DFT results

## CoAgCu2 (R3m)
DFT-PBEsol results
ωp ∥ c: 6.393 eV
directionally averaged resistivity–mean free path product: 8.269 10⁻¹⁶ Ω m²
ρλ figure of merit for basal-plane transport: 7.719 10⁻¹⁶ Ω m²
product of resistivity and electron mean free path along the c direction: 9.645 10⁻¹⁶ Ω m²

## Al-Co compound AlCo (R-3m)
DFT-PBEsol results
ωp ∥ c: 6.975 eV
directionally averaged resistivity–mean free path product: 7.088 10⁻¹⁶ Ω m²
ρλ figure of merit for basal-plane transport: 8.405 10⁻¹⁶ Ω m²
product of resistivity and electron mean free path along the c direction: 5.396 10⁻¹⁶ Ω m²

## Co-Pd compound Co3Pd (P4/mmm)
DFT-PBEsol results
ωp ∥ c: 5.973 eV
directionally averaged resistivity–mean free path product: 5.957 10⁻¹⁶ Ω m²
ρλ figure of merit for basal-plane transport: 5.286 10⁻¹⁶ Ω m²
product of resistivity and electron mean free path along the c direction: 7.986 10⁻¹⁶ Ω m²

## Cu-Co-Ni compound CuCoNi (I4mm)
DFT-PBEsol results
ωp ∥ c: 5.848 eV
directionally averaged resistivity–mean free path product: 6.768 10⁻¹⁶ Ω m²
ρλ figure of merit for basal-plane transport: 6.267 10⁻¹⁶ Ω m²
product of resistivity and electron mean free path along the c direction: 8.053 10⁻¹⁶ Ω m²